When Co$_{2}$Si(100) grown on hexagonal CdS(11$\bar{2}$0) is calculated with r2SCAN+rVV10, the minimum distance across the interface d$_{min}$ is 2.17 angstrom and the dipole potential step across the interface is -0.499 eV.
When YN(100) on ZnSe(100) is calculated with r2SCAN+rVV10 with HSE06 band edges, the barrier height for holes going from the film to the substrate is -0.138 eV and the barrier height for electrons going from the substrate to the film is -1.41 eV.
We ran DFT-r2SCAN on the amorphous HfO$_{2}$/Co$_{3}$Al interface (remark: a learned potential made the glass) and found that its work function Φ of the detached electrode is 4.21 eV and its unrelaxed W$_{sep}$ is 2.32 J/m2.
We ran DFT-r2SCAN on Hf$_{4}$N$_{3}$ (space group R3m, rhombohedral) and found that its formation enthalpy is -1.64 eV/atom.
We ran r2SCAN+rVV10 on Ge(110) grown on BaHfN$_{2}$(001), lattice match 2 and found that its ideal work of separation is 0.571 J/m2, its minimum distance across the interface d$_{min}$ is 3.63 angstrom and its dipole potential step across the interface is 2.63 eV.
When P3121 Se(10-10) on P63/mmc SrAgP(0001) is calculated with r2SCAN+rVV10, the ideal work of separation is 1.20 J/m2, the minimum distance across the interface d$_{min}$ is 2.34 angstrom and the dipole potential step across the interface is 3.53 eV.
We ran r2SCAN+rVV10 with HSE06 band edges on GdInO$_{3}$(10$\bar{1}$0) on cubic GaN(100) (remark: 4f levels left out) and found that its barrier height for holes going from the film to the substrate is -1.18 eV and its barrier height for electrons going from the substrate to the film is -0.641 eV.
We ran r2SCAN+rVV10 with HSE06 band edges on RbAlF$_{4}$(001) on CaWO$_{4}$(001) and found that its barrier height for holes going from the film to the substrate is 0.511 eV and its barrier height for electrons going from the substrate to the film is 4.59 eV.